First-principles data

Formula; System; Method; Remark; Result
amorphous InGaZnO4 of low density (5.53 g/cm³); "O atom (neighbours Ga at 1.82 Å (which has 4 O), Zn at 1.91 Å (3 O), Zn at 2.04 Å (5 O); 3.03 Å from the defect) at an O vacancy holding one H (charge -1; as H on metal; the missing O was bonded to 3 In and 1 Zn; nearest metals Zn at 2.1 Å, In at 2.3 Å, In at 2.5 Å, In at 2.5 Å and In at 2.8 Å)"; r2SCAN; "such values missed their lab check; a learned potential made the glass; it may ionize in a larger cell; metals trap two of the electrons, and in HSE06 such forms are almost never as stable as charge +1; the sign means little, as η is near 1"; "¹⁷O C_Q 4.52 MHz; electric field gradient asymmetry parameter 0.95"
β-Si3N4(0001) at surface densities of 6.0 Cl nm⁻² and 6.0 NH nm⁻²; etch step (*N)2(*NH)SiCl + HF(g) + HF(g) → (*N)(*NH)SiClF + *NH + HF(g) (HF breaking the Si-N back bond (to *N), with a second HF as the proton's relay), 1.50 nm² cell; HSE06-D3(BJ)//r²SCAN+rVV10; one edge is a state of the slab's back; "calculated band gap of the thin slab before the reaction step, including surface states 4.97 eV; energy of the highest occupied state of the initial slab, referenced to vacuum -7.07 eV; slab conduction band minimum (CBM) including surface states, relative to vacuum, before reaction -2.10 eV; calculated band gap Eg of the thin slab after reaction (surface states included, any gas-phase product removed) 4.97 eV; top of the slab's occupied states relative to vacuum at the end of the step, with any evolved gas removed -7.16 eV; lowest unoccupied orbital energy ε_LUMO of the slab relative to E_vac (post-step, any volatile product removed) -2.19 eV"